amorphous InGaZnO4 (cooled at 270 K/ps), Ga atom (bonded to 4 O; 3.75 Å from the defect) at an O vacancy (charge +2; the missing O was bonded to 3 In and 1 Ga; nearest metals In at 2.0 Å, In at 2.2 Å, Ga at 2.8 Å, In at 2.8 Å and In at 3.5 Å); r²SCAN (remark: such values missed their lab check; a learned potential made the glass; the structure isn't a minimum in HSE06; includes a lasting rearrangement of the glass); ⁷¹Ga QCC (C_Q) -8.8 MHz; η (EFG) 0.68